First-principles data

Calculations on CuSn5O6 (space group Cm) with PBE yield an average DOS within approximately ±0.4 eV of the Fermi level of 0.247 states/eV per atom.

With PBEsol, we obtain for La4PdNiO8 (space group C2/m) (remark: not the ground state) an average DOS within approximately ±0.4 eV of the Fermi level of 0.197 states/eV per atom, a spin polarization around the Fermi energy of -15.88 % and a highest spin magnetic moment among all atomic sites of 0.902 μ_B.